1. Be₄Se₃S (Amm2, #38): HSE06 calculated E_g 3.60 eV
2. Cs₂AuScH₆ (Cm, #8): PBEsol average Sc-site bond length (4 nearest neighbors) 1.978 angstrom
3. VRuIrGa (F4̄3m, #216): v2-sregTM total magnetic moment per atom 0.25 μB/atom
4. SrMgScPt₂ (I4̄m2, #119): BLYP atomic volume 23.8 Å³/atom
5. Sr₂SbI (R3̄m, #166): PET-OMAD-S (machine-learned potential) isotropic shear modulus μ (Hill approximation) 13.54 GPa, Young's modulus E in the Hill approximation 33.44 GPa, second-order elastic constant C11 43.51 GPa, second-order elastic constant C12 12.53 GPa, second-order elastic constant C13 12.81 GPa, second-order elastic constant C33 29.30 GPa
6. Ga2Al5As7 (R3m): r2SCAN (remark: without LO-TO splitting) highest phonon wavenumber at q = 0 (without LO–TO splitting) 392 cm^-1
7. GeSi₆C (R3m, #160), uniaxial strain ε = +0.8% along [11̄00]: BEEF-vdW atomic volume 18.5 Å³/atom
8. vacancy-ordered double perovskite Cs₂PbCl₆: HSE06 calculated E_g 2.56 eV